Compound & Theory & Length of the Al-I bond to the dissociating ligand before dissociation [Å] & Total Wiberg-Mayer bond index to the leaving ligand & Relaxed bond stiffness (inverse compliance) of the bond being cleaved [N/m] & Atoms-in-molecules (AIM) charge on the leaving ligand in the reactant [e] & Electronic dissociation energy to frozen fragments [kJ mol⁻¹] \\
\hline
gas-phase reaction AlI3 → AlI2 + I & PBE0-D3(BJ) & 2.451 & 1.10 & 178 & -0.72 & 347 \\